Computed values

Calculations on the reaction Si2H6(g) → Si2H5* + H* (dissociative adsorption) at the two atoms of one dimer (bare Si and bare Si) on Cl/Si(001)-(2×1), Cl-covered everywhere but the reaction site (2.36 nm² surface cell) with transition-state theory on HSE06-D3(BJ)//r2SCAN+rVV10 (remark: r2SCAN+rVV10 missed its lab check on barriers) yield a log10(rate/s⁻¹) per free site from the gas at 1 Torr, 600 °C of 4.7, a log10(rate/s⁻¹) per free site from the gas at 1 Torr, 800 °C of 4.2, a log10(rate/s⁻¹) per free site from the gas at 1 Torr, 1000 °C of 3.8, a log10 of the rate coefficient in s⁻¹ for crossing the barrier out of the adsorbed state at 400 °C of 10.7, a log10 of the rate coefficient in s⁻¹ for crossing the barrier out of the adsorbed state at 600 °C of 11.1 and a log10 of the rate coefficient in s⁻¹ for crossing the barrier out of the adsorbed state at 800 °C of 11.3. With transition-state theory on HSE06-D3(BJ)//r2SCAN+rVV10 with a CCSD(T) cluster correction, we obtain for the etch step (*O)2SiF2 + HBr(g) → (*O)SiBrF2 + *OH (HBr breaking the Si-O back bond; once the site has reacted with 1 HF) on amorphous SiO2 with 4.1 OH per nm² (at the Si that starts bonded to F at 1.57, F at 1.58, O at 1.60 and O at 1.61 Å, whose 1.61 Å bond breaks, 1.45 nm² cell) (remark: r2SCAN+rVV10 missed its lab check on barriers; one patch of a glass that a learned potential made; one site of one small amorphous model; the surface is metastable, as it has a lower form) a log10(r/s⁻¹) for barrier crossing per vacant site from the gas at 1 Torr and 25 °C of -17.8, a log10(r/s⁻¹) for barrier crossing per vacant site from the gas at 1 Torr and 250 °C of -9.3, a log10(r/s⁻¹) for barrier crossing per vacant site from the gas at 1 Torr and 600 °C of -4.7, a common logarithm of the rate coefficient in s⁻¹ for crossing the barrier from the adsorbed state at 25 °C of -14.9, a common logarithm of the rate coefficient in s⁻¹ for crossing the barrier from the adsorbed state at 250 °C of -3.4 and a common logarithm of the rate coefficient in s⁻¹ for crossing the barrier from the adsorbed state at 600 °C of 2.6.